DFT results

N on O's site with added H near the interface of amorphous HfO2 on amorphous InGaZn4O7, 6.7 Å into the amorphous InGaZn4O7 from interface 1 by DFT (r2SCAN) (remark: one site in one model; the glass itself may hold the carrier; the passivant doesn't stay bonded at the defect; includes a wider rearrangement of the stack; its depth differs with its charge; the same calculation in HSE06 missed its lab check) => transition level above valence band of amorphous InGaZn4O7 (+4/+3) 0.31 eV, transition level above valence band of amorphous InGaZn4O7 (+3/0) 0.52 eV
Al on Zn's site with added H near the interface of amorphous Al2O3 on amorphous InGaZn4O7, 0.1 Å into the amorphous InGaZn4O7 from interface 1 by HISS (remark: one site in one model; one charge is only metastable; the glass itself may hold the carrier; the passivant doesn't stay bonded at the defect; its depth differs with its charge; the same calculation in HSE06 missed its lab check) => transition level above valence band of amorphous InGaZn4O7 (+2/0) 3.78 eV